[rev-vdW-DF2] adsorbed B atom on Ru(101̄1): net Bader charge of the adsorbate = -0.14 e, adsorbate-induced work function change, one adsorbate per 0.93 nm² = 0.09 eV, largest harmonic frequency of the adsorbed species = 564 1/cm